DFT results

When a (100)-oriented surface of IrPtO4 [Cmmm, #65] (6.4 Å thick layer) is calculated with PBE, the theoretical band-gap energy is 0.00 eV.
When Sn2SiGeO8 [Immm, #71] is calculated with PBEsol, the volume per atom is 10.4 Å^3/atom.